r²SCAN predicts that an O atom (bonded to 1 Ga and 2 Zn; 3.75 Å from the defect) at interstitial H (charge +1; as a hydroxyl; nearest metals Zn at 2.4 Å, Ga at 2.6 Å, Ga at 2.6 Å, In at 3.1 Å and Zn at 3.2 Å) in low-density a-InGaZnO<sub>4</sub> model with ρ = 5.53 g·cm⁻³ (remark: not checked against measurements; a learned potential made the glass; without the cell's charged background, about 0.2 eV higher per unit of positive charge; with the core hole its sign may differ) has an initial-state contribution to the O 1s binding energy shift from the average over O atoms in the defect-free film of 0.03 eV and an initial-state ΔBE(O 1s) vs. the same atom without the defect of 0.13 eV.